{"compound": "fcc iridium", "system": "+3.6% [001] uniaxial strain", "method": "PBE", "basal-plane ρλ [10⁻¹⁶ Ω m²]": 3.912, "c-axis resistivity–mean free path product [10⁻¹⁶ Ω m²]": 3.516, "elastic strain energy [meV atom⁻¹]": 24.60, "uniaxial stress (tension positive) [GPa]": 14.47}
{"compound": "rock-salt zirconium monocarbide", "space_group": "#225", "system": "(001) plane strained biaxially by +3%", "method": "PBEsol", "basal-plane ρλ [10⁻¹⁶ Ω m²]": 28.38, "c-axis resistivity–mean free path product [10⁻¹⁶ Ω m²]": 32.36, "elastic strain energy [meV atom⁻¹]": 35.87, "mean in-plane stress (negative in compression) [GPa]": 14.08}
{"compound": "NiCuAl3", "space_group": "#156", "method": "PBEsol", "basal-plane ρλ [10⁻¹⁶ Ω m²]": 13.17, "c-axis resistivity–mean free path product [10⁻¹⁶ Ω m²]": 18.00, "isotropic Poisson ratio (VRH)": 0.225, "polycrystalline longitudinal sound velocity [km s⁻¹]": 7.142, "polycrystalline transverse sound velocity [km s⁻¹]": 4.256, "Θ_D (elastic) [K]": 582.8}
{"compound": "dicalcium nitride", "space_group": "#166", "system": "(0001) plane strained biaxially by +1.5%", "method": "PBEsol", "basal-plane ρλ [10⁻¹⁶ Ω m²]": 22.17, "c-axis resistivity–mean free path product [10⁻¹⁶ Ω m²]": 253.3, "elastic strain energy [meV atom⁻¹]": 4.251, "mean in-plane stress (negative in compression) [GPa]": 1.904}
{"compound": "rock-salt YS", "space_group": "Fm-3m", "system": "+1.6% biaxial strain in the (001) plane", "method": "r2SCAN", "basal-plane ρλ [10⁻¹⁶ Ω m²]": 10.38, "c-axis resistivity–mean free path product [10⁻¹⁶ Ω m²]": 9.755, "elastic strain energy [meV atom⁻¹]": 8.495, "mean in-plane stress (negative in compression) [GPa]": 3.814}
{"compound": "beta-brass (CuZn)", "system": "(111) plane strained biaxially by -1%", "method": "r2SCAN", "basal-plane ρλ [10⁻¹⁶ Ω m²]": 7.068, "c-axis resistivity–mean free path product [10⁻¹⁶ Ω m²]": 7.125, "elastic strain energy [meV atom⁻¹]": 2.355, "mean in-plane stress (negative in compression) [GPa]": -3.152}
{"compound": "Y2C", "space_group": "R-3m", "system": "at 1.5 GPa", "method": "PBEsol", "basal-plane ρλ [10⁻¹⁶ Ω m²]": 13.59, "c-axis resistivity–mean free path product [10⁻¹⁶ Ω m²]": 28.85}
{"compound": "beta-Sn", "space_group": "I41/amd", "system": "+2.4% biaxial strain in the (001) plane, other dimensions held", "method": "PBEsol", "basal-plane ρλ [10⁻¹⁶ Ω m²]": 7.981, "c-axis resistivity–mean free path product [10⁻¹⁶ Ω m²]": 9.351, "mean in-plane stress (negative in compression) [GPa]": 2.559}
{"compound": "NiAs-type scandium monotelluride", "system": "-2.4% [0001] uniaxial strain", "method": "PBEsol", "basal-plane ρλ [10⁻¹⁶ Ω m²]": 25.03, "c-axis resistivity–mean free path product [10⁻¹⁶ Ω m²]": 12.51, "elastic strain energy [meV atom⁻¹]": 2.291, "uniaxial stress (tension positive) [GPa]": -1.171}
{"compound": "MoTiN2", "space_group": "#160", "system": "using the HfTiN2 cell parameters", "method": "PBEsol", "basal-plane ρλ [10⁻¹⁶ Ω m²]": 12.41, "c-axis resistivity–mean free path product [10⁻¹⁶ Ω m²]": 17.56}
{"compound": "Ti2HfC2N", "space_group": "#107", "method": "r2SCAN", "basal-plane ρλ [10⁻¹⁶ Ω m²]": 13.13, "c-axis resistivity–mean free path product [10⁻¹⁶ Ω m²]": 12.46, "isotropic Poisson ratio (VRH)": 0.191, "polycrystalline longitudinal sound velocity [km s⁻¹]": 8.136, "polycrystalline transverse sound velocity [km s⁻¹]": 5.030, "Θ_D (elastic) [K]": 747.6}
{"compound": "B2 AuZn", "space_group": "Pm-3m", "system": "+1% uniaxial strain along [111], other dimensions held", "method": "PBEsol", "basal-plane ρλ [10⁻¹⁶ Ω m²]": 8.185, "c-axis resistivity–mean free path product [10⁻¹⁶ Ω m²]": 8.069, "elastic strain energy [meV atom⁻¹]": 1.091, "uniaxial stress (tension positive) [GPa]": 2.186}
{"compound": "kotulskite (PdTe)", "space_group": "P63/mmc", "system": "+1.5% biaxial strain in the (0001) plane, other dimensions held", "method": "r2SCAN", "basal-plane ρλ [10⁻¹⁶ Ω m²]": 13.05, "c-axis resistivity–mean free path product [10⁻¹⁶ Ω m²]": 7.333, "elastic strain energy [meV atom⁻¹]": 7.014, "mean in-plane stress (negative in compression) [GPa]": 3.336}
{"compound": "NbSiC2", "space_group": "#115", "method": "LDA", "basal-plane ρλ [10⁻¹⁶ Ω m²]": 8.908, "c-axis resistivity–mean free path product [10⁻¹⁶ Ω m²]": 13.63}
{"compound": "L12 YIn3", "system": "(001) plane strained biaxially by +0.5%", "method": "PBEsol", "basal-plane ρλ [10⁻¹⁶ Ω m²]": 11.41, "c-axis resistivity–mean free path product [10⁻¹⁶ Ω m²]": 10.18, "elastic strain energy [meV atom⁻¹]": 0.487, "mean in-plane stress (negative in compression) [GPa]": 0.647}
{"compound": "gamma-titanium aluminide", "space_group": "#123", "system": "(001) plane strained biaxially by +1.5%", "method": "PBE", "basal-plane ρλ [10⁻¹⁶ Ω m²]": 8.418, "c-axis resistivity–mean free path product [10⁻¹⁶ Ω m²]": 10.61, "elastic strain energy [meV atom⁻¹]": 3.955, "mean in-plane stress (negative in compression) [GPa]": 2.415}
{"compound": "NaCl-type lanthanum monosulfide", "system": "(001) plane strained biaxially by +1%", "method": "r2SCAN", "basal-plane ρλ [10⁻¹⁶ Ω m²]": 11.68, "c-axis resistivity–mean free path product [10⁻¹⁶ Ω m²]": 11.04, "elastic strain energy [meV atom⁻¹]": 3.463, "mean in-plane stress (negative in compression) [GPa]": 2.094}
{"compound": "B2 TiRu", "system": "(001) plane strained biaxially by +1%", "method": "PBE+rVV10L", "basal-plane ρλ [10⁻¹⁶ Ω m²]": 15.54, "c-axis resistivity–mean free path product [10⁻¹⁶ Ω m²]": 15.31, "elastic strain energy [meV atom⁻¹]": 3.991, "mean in-plane stress (negative in compression) [GPa]": 4.474}
{"compound": "fluorite-type cobalt disilicide", "space_group": "#225", "system": "+1.5% [001] uniaxial strain, lateral dimensions fixed", "method": "PBEsol", "basal-plane ρλ [10⁻¹⁶ Ω m²]": 9.437, "c-axis resistivity–mean free path product [10⁻¹⁶ Ω m²]": 9.164, "elastic strain energy [meV atom⁻¹]": 2.230, "uniaxial stress (tension positive) [GPa]": 3.736}
{"compound": "α-MoB2", "space_group": "P6/mmm", "system": "at 8 GPa", "method": "PBEsol", "basal-plane ρλ [10⁻¹⁶ Ω m²]": 5.452, "c-axis resistivity–mean free path product [10⁻¹⁶ Ω m²]": 4.419}
{"compound": "HfZrGeSi", "space_group": "#123", "method": "PBEsol", "basal-plane ρλ [10⁻¹⁶ Ω m²]": 35.58, "c-axis resistivity–mean free path product [10⁻¹⁶ Ω m²]": 37.47, "isotropic Poisson ratio (VRH)": 0.324, "polycrystalline longitudinal sound velocity [km s⁻¹]": 4.847, "polycrystalline transverse sound velocity [km s⁻¹]": 2.471, "Θ_D (elastic) [K]": 307.9}
{"compound": "TaWMoP3", "space_group": "#156", "method": "r2SCAN", "basal-plane ρλ [10⁻¹⁶ Ω m²]": 14.61, "c-axis resistivity–mean free path product [10⁻¹⁶ Ω m²]": 10.55, "isotropic Poisson ratio (VRH)": 0.248, "polycrystalline longitudinal sound velocity [km s⁻¹]": 6.341, "polycrystalline transverse sound velocity [km s⁻¹]": 3.672, "Θ_D (elastic) [K]": 493.6}
{"compound": "L12 MgAg3", "system": "(001) plane strained biaxially by -0.8%", "method": "PBEsol", "basal-plane ρλ [10⁻¹⁶ Ω m²]": 8.674, "c-axis resistivity–mean free path product [10⁻¹⁶ Ω m²]": 8.421, "mean in-plane stress (negative in compression) [GPa]": -0.595}
{"compound": "TiTaRu2", "space_group": "#123", "method": "r2SCAN", "basal-plane ρλ [10⁻¹⁶ Ω m²]": 11.32, "c-axis resistivity–mean free path product [10⁻¹⁶ Ω m²]": 8.702}